| Formula | Symmetry | System | Method | Result |
|---|---|---|---|---|
| GeC3 | #115 | - | GFN1-xTB (tight binding) | cell volume per atom 8.6 Å^3/atom |
| TiSSe | - | P(S) in a sheet, 1-in-12 replacement | PBEsol | lattice constant a 3.412 Å; geometric thickness (center to center of the outermost atoms) 3.036 Å; mean dopant–neighbour distance over the 3 closest atoms 2.380 Å; change in the in-plane area per atom -0.120 % |